First-principles data

With MACE-MPA-0 (machine-learned potential), we obtain for CaAl2Si2-type As2BaMg2 an elastic stiffness coefficient c44 of 37.22 GPa, an isotropic Poisson ratio (VRH) of 0.243, an aggregate compressional wave velocity VP of 4.788 km s⁻¹, a shear sound speed (polycrystalline) of 2.789 km s⁻¹ and a Debye temperature from elastic constants of 305.5 K. Calculations on ScCuS2 in P3m1 (-2.4% uniaxial strain along [0001], other dimensions held) with DFT (PBEsol) yield a mean nearest-neighbor separation of 2.302 angstrom, a minimum first-shell distance around S of 2.219 angstrom and a longest S–neighbour distance in the first coordination sphere of 2.511 angstrom. With PET-OMat-S (machine-learned potential), we obtain for Cd2HgZnS4 in P3m1 (P3m1 order with 30% unlike pairs) an elastic stiffness coefficient c44 of 16.74 GPa, a highest zone-center phonon frequency of the computed cell of 305.3 cm-1 and an energy measured from that of the P3m1 ordering with an unlike-pair fraction of 40% of -0.576 meV per atom. Calculations on ordered Mg0.25Cd0.25Zn0.5O in Amm2 (uniaxial strain ∥ [010]: +1.6%) with GW (G0W0@PBE) yield a computed bandgap of 1.72 eV. With MACE-MPA-0 (machine-learned potential), we obtain for LaSnAlTiO6 in F-43m a minimum optical phonon frequency ω_min at the Γ point (imaginary modes negative) of -129.8 cm-1. Calculations on PbGeSi4N8 in F-43m with DFT (PBEsol) yield a bulk modulus K of 247 GPa. With DFT-LDA, we obtain for PdCo3 in Cmmm a D(E) averaged from about 0.2 eV below to about 0.2 eV above EF of 1.186 states/eV per atom, a mean Fermi velocity ⟨vF⟩ of 2.846 10⁵ m/s, a spin polarisation near the Fermi level of -75.34 % and a maximum local spin moment of 1.688 μB. When AlAs (sphalerite, F-43m) is measured, the Debye temperature is 417 K. With PBE+D4, we obtain for WZ AlAs a Debye temperature from elastic constants of 378.3 K.